Simulation summary

hexagonal GaN, defect pair of a cadmium substitutional on gallium and a sulfur substitutional on nitrogen, charge +1, spin 1/2, about C1 symmetry, nucleus: S with 3 Ga at 2.22 to 2.24 Å and 1 Cd at 2.40 Å, part of the defect, 3.48 Å from the atom with the most spin
functional: DD-PBE0 on HSE06 geometries
remark: the isotropic part lacks core polarization
isotropic ³³S hyperfine coupling a: -1.28 MHz
axial ³³S hyperfine coupling b (A∥ = a + 2b): 2.52 MHz